Computed values

| crystal | case | functional | remark | result |
|---|---|---|---|---|
| trisilylamine adsorbed on β-Si3N4(0001) with 6.0 NH2 and 6.0 NH per nm² | coverage 0.67 per nm², intact | r²SCAN+rVV10 | - | min. nonbonded d(Si···N), Si in adsorbate, N in surface 3.00 Å; largest change in Si-N bond length on adsorption 0.022 Å; largest change in Si-H bond length on adsorption -0.012 Å |
| a 4-atom Ni cluster on α-cristobalite SiO2(101) with 4.9 F per nm² | lowest form found, unreacted with the surface | PBEsol | the same calculation in r2SCAN+rVV10 missed its lab check; an atom lies within the surface; includes the cost of raising sunken adatoms to the surface | energy gain per atom on clustering of isolated adatoms (positive if clustering is favourable) 1.21 eV |
| amorphous phase of InGaZnO4 (270 K/ps quench) | O atom (neighbours Ga at 1.83 Å (which has 4 O), Zn at 1.96 Å (4 O), In at 2.13 Å (6 O)), defect-free, quenched sample 1 | HSE06 ΔSCF on r²SCAN geometries | not checked against measurements; a learned potential made the glass | O 1s core-level shift (CLS) from the mean O binding energy in the pristine film -0.07 eV |
| Cu(111) with Ni in a quarter of its top layer | - | r²SCAN+rVV10 | the added element's arrangement is assumed | d-band centre of top-layer Cu with respect to EF -2.49 eV; d-band centre of top-layer Ni with respect to EF -1.05 eV |